Calculated properties

crystal; symmetry; case; measured; functional; result
trigonal KRhO2; P-3m1; -; -; PBEsol; "hole conductivity effective mass (directional harmonic mean) 2.885 mₑ; VRH shear modulus G 57.10 GPa; Hill-averaged Young's modulus 148.2 GPa; elastic stiffness coefficient c11 234.2 GPa; elastic stiffness coefficient c12 88.87 GPa"
tetragonal AgCuIn2Te4; I-4; at 2 GPa; -; OFR2; atomic volume 30.1 Å3/atom
trigonal V2S3Te; P3m1; on the lattice of Ge2S3Te; -; LDA; net spin moment 0.19 Bohr magnetons per atom
wolframite-type MgMoO4; P2/c; at 4 GPa; MgMoO4 (C2/m) at ambient pressure: static permittivity 7.07 (ceramic, microwave frequency); PBEsol; static dielectric constant κ 14.5
tetragonal LiAg3I4; I-42m; -; -; evGW0@r2SCAN; computed band gap 3.62 eV
cubic MgSnCu4; F-43m; -; -; PET-OMat-S (machine-learned potential); E_f -0.13 eV/atom
tetragonal Al3N2P; I-4m2; -; -; LDA; E_f -1.15 eV/atom
tetragonal SnNI; P4/nmm; -; -; HSE06+D3(BJ); computed band gap 0.00 eV
rhombohedral Li4BaSb2; R-3m; -; -; HSE06; atomic volume 24.5 Å3/atom
cubic Li2MgZn; Fm-3m; -; -; LAK; atomic volume 16.7 Å3/atom
rhombohedral Ca2STe; R3m; -; -; HSE06; computed band gap 3.14 eV
rhombohedral Pb5Se4Te; R3m; -; -; r2SCAN; "ρ 6.207 g/cm^3; average distance from each atom to its closest neighbor 2.880 Å; a-axis lattice constant 4.223 Å; lattice constant c 76.86 Å; average Pb-site bond length (4 nearest neighbors) 3.059 Å"
monoclinic Ba2La2O2S3; C2/m; -; -; LDA; E_f -2.76 eV/atom
tetragonal AgCaSbO4; I-4; -; -; PBEsol; θD^el 118.8 K
cubic PdPtIn2; Fm-3m; on the lattice of PdNiIn2; -; HSE06; computed band gap 0.00 eV
tetragonal Mo2Si; P4/nmm; -; -; PBEsol; computed band gap 0.00 eV